Simulation summary

| formula | system | functional | remark | gallium-71 quadrupolar coupling C_Q [MHz] |
|---|---|---|---|---|
| amorphous InGaZnO4 of low density (5.53 g/cm³) | Ga atom (bonded to 4 O at 1.80 to 1.90 Å) (the lower in coupling of 2 such), defect-free, quenched sample 1 | r²SCAN with semicore states | such values missed their lab check; a learned potential made the glass | -25.0 |